Calculated properties

1. gas-phase reaction SiBr2(CH3)2 → SiBr(CH3)2 + Br: a collision-limit estimate on ωB97M-V//PBE0-D3(BJ) with Lindemann falloff (remark: not checked against measurements) log10(k_max / s⁻¹) at 300 °C in 100 Pa N2, with k_max an upper bound on the rate constant -19.4
2. the gas-phase reaction Al(C2H5)2Cp → Al(C2H5)2 + Cp: a collision-limit estimate on PBE0-D3(BJ) with Lindemann falloff (remark: not checked against measurements) log10(k_max / s⁻¹) at 300 °C in 100 Pa N2, with k_max an upper bound on the rate constant -9.9
3. gas-phase reaction Al(N(CH3)2)(CH3)2 → Al(CH3)2 + N(CH3)2: a collision-limit estimate on ωB97M(2)//PBE0-D3(BJ) with Lindemann falloff (remark: not checked against measurements) log10(k_max / s⁻¹) at 300 °C in 100 Pa N2, with k_max an upper bound on the rate constant -17.3
4. gas-phase reaction Ir(acac)(cod) → Ir(acac) + cod, acac: acetylacetonate, cod: 1,5-cyclooctadiene: a collision-limit estimate on ωB97M(2)//PBE0-D3(BJ) with Lindemann falloff (remark: not checked against measurements) log10(k_max / s⁻¹) at 300 °C in 100 Pa N2, with k_max an upper bound on the rate constant -26.0
5. the gas-phase reaction Ni(CH2CHCH2)Cp → Ni(CH2CHCH2) + Cp: a collision-limit estimate on ωB97M-V//PBE0-D3(BJ) with Lindemann falloff (remark: not checked against measurements; unsure, as CCSD(T) disagrees) log10(k_max / s⁻¹) at 300 °C in 100 Pa N2, with k_max an upper bound on the rate constant -13.0
6. the gas-phase reaction MoOI3 → MoOI2 + I: a collision-limit estimate on ωB97M(2)//PBE0-D3(BJ) with Lindemann falloff (remark: not checked against measurements) log10(k_max / s⁻¹) at 300 °C in 100 Pa N2, with k_max an upper bound on the rate constant -5.0
7. the gas-phase reaction Sc(Me-amd)Cp2 → Sc(CH3NC(CH3)NCH2)Cp2 + H, Me-amd: N,N'-dimethylacetamidinate: a collision-limit estimate on ωB97M-V//PBE0-D3(BJ) with Lindemann falloff (remark: not checked against measurements) log10(k_max / s⁻¹) at 300 °C in 100 Pa N2, with k_max an upper bound on the rate constant -16.1
8. gas-phase reaction MoCp2Cl2 → MoCp2Cl + Cl: a collision-limit estimate on CCSD(T)//PBE0-D3(BJ) with Lindemann falloff (remark: not checked against measurements) log10(k_max / s⁻¹) at 300 °C in 100 Pa N2, with k_max an upper bound on the rate constant -8.5
9. gas-phase reaction Ir(hfac)(CO)2 → Ir(CF3)(CO)2 + CF3C(O)CHCO, hfac: hexafluoroacetylacetonate: transition-state theory on r2SCAN-D4//PBE0-D3(BJ) with Lindemann falloff (remark: the same calculation in ωB97M-V missed its lab check on main-group rates; the saddle lies below the separated products; a bond opens before this saddle, over an unknown barrier) log10(k_max / s⁻¹) at 300 °C in 100 Pa N2, with k_max an upper bound on the rate constant -7.7
10. the gas-phase reaction Al(C2H5)2F → Al(C2H5)2 + F: a collision-limit estimate on r2SCAN-D4//PBE0-D3(BJ) with Lindemann falloff (remark: not checked against measurements) log10(k_max / s⁻¹) at 300 °C in 100 Pa N2, with k_max an upper bound on the rate constant -42.8
11. the gas-phase reaction CH3CH2CH2CH2CH3 → CH3CH2CH2 + C2H5: a collision-limit estimate on PBE0-D3(BJ) with Lindemann falloff (remark: not checked against measurements) log10(k_max / s⁻¹) at 300 °C in 100 Pa N2, with k_max an upper bound on the rate constant -11.2
12. gas-phase reaction Al(N(CH3)2)2F → Al(N(CH3)2)2 + F: a collision-limit estimate on r2SCAN-D4//PBE0-D3(BJ) with Lindemann falloff (remark: not checked against measurements) log10(k_max / s⁻¹) at 300 °C in 100 Pa N2, with k_max an upper bound on the rate constant -41.8
13. gas-phase reaction MoOF4 → MoOF3 + F: a collision-limit estimate on CCSD(T)//PBE0-D3(BJ) with Lindemann falloff (remark: not checked against measurements) log10(k_max / s⁻¹) at 300 °C in 100 Pa N2, with k_max an upper bound on the rate constant -19.9
14. the gas-phase reaction MoHCp(CO)3 → MoHCp(CO)2 + CO: a collision-limit estimate on r2SCAN-D4//PBE0-D3(BJ) with Lindemann falloff (remark: not checked against measurements; a ground state's spin is unsure) log10(k_max / s⁻¹) at 300 °C in 100 Pa N2, with k_max an upper bound on the rate constant -3.6
15. the gas-phase reaction Al(C2H5)2(dmap) → Al(CH3NCH2CH(CH3)O)(C2H5)2 + CH3, dmap: 1-dimethylamino-2-propoxide: a collision-limit estimate on PBE0-D3(BJ) with Lindemann falloff (remark: not checked against measurements) log10(k_max / s⁻¹) at 300 °C in 100 Pa N2, with k_max an upper bound on the rate constant -8.0
16. gas-phase reaction CH3CH(CH3)NCHCHNH → CH3CHCH3 + NHCHCHN: a collision-limit estimate on ωB97M(2)//PBE0-D3(BJ) with Lindemann falloff (remark: not checked against measurements) log10(k_max / s⁻¹) at 300 °C in 100 Pa N2, with k_max an upper bound on the rate constant -9.7
17. gas-phase reaction RuCl2(CO)3 → RuCl2(CO)2 + CO: a collision-limit estimate on r2SCAN-D4//PBE0-D3(BJ) with Lindemann falloff (remark: not checked against measurements) log10(k_max / s⁻¹) at 300 °C in 100 Pa N2, with k_max an upper bound on the rate constant 3.4
18. the gas-phase reaction WCl5 → WCl4 + Cl: a collision-limit estimate on ωB97M(2)//PBE0-D3(BJ) with Lindemann falloff (remark: not checked against measurements; spin-orbit coupling is treated only roughly) log10(k_max / s⁻¹) at 300 °C in 100 Pa N2, with k_max an upper bound on the rate constant -7.9
19. gas-phase reaction Al(dmap)I2 → AlI2 + dmap, dmap: 1-dimethylamino-2-propoxide: a collision-limit estimate on CCSD(T)//PBE0-D3(BJ) with Lindemann falloff (remark: not checked against measurements) log10(k_max / s⁻¹) at 300 °C in 100 Pa N2, with k_max an upper bound on the rate constant -33.4
20. gas-phase reaction MoO2Br → MoOBr + O: a collision-limit estimate on ωB97M(2)//PBE0-D3(BJ) with Lindemann falloff (remark: not checked against measurements) log10(k_max / s⁻¹) at 300 °C in 100 Pa N2, with k_max an upper bound on the rate constant -42.5
21. gas-phase reaction NbOCl3 → NbOCl2 + Cl: a collision-limit estimate on CCSD(T)//PBE0-D3(BJ) with Lindemann falloff (remark: not checked against measurements) log10(k_max / s⁻¹) at 300 °C in 100 Pa N2, with k_max an upper bound on the rate constant -22.3
22. the gas-phase reaction Ru(CH3)Cp(CO)2 → RuCp(CO)2 + CH3: a collision-limit estimate on ωB97M(2)//PBE0-D3(BJ) with Lindemann falloff (remark: not checked against measurements) log10(k_max / s⁻¹) at 300 °C in 100 Pa N2, with k_max an upper bound on the rate constant -3.8
23. gas-phase reaction MoOF3 → MoOF2 + F: a collision-limit estimate on r2SCAN-D4//PBE0-D3(BJ) with Lindemann falloff (remark: not checked against measurements) log10(k_max / s⁻¹) at 300 °C in 100 Pa N2, with k_max an upper bound on the rate constant -26.6
24. the gas-phase reaction Rh(acac)(cod) → Rh(CH3)(cod) + CH3C(O)CHCO, acac: acetylacetonate, cod: 1,5-cyclooctadiene: transition-state theory on ωB97M(2)//PBE0-D3(BJ) with Lindemann falloff (remark: the same calculation in ωB97M-V missed its lab check on main-group rates; the saddle lies below the separated products; a bond opens before this saddle, over an unknown barrier) log10(k_max / s⁻¹) at 300 °C in 100 Pa N2, with k_max an upper bound on the rate constant -7.0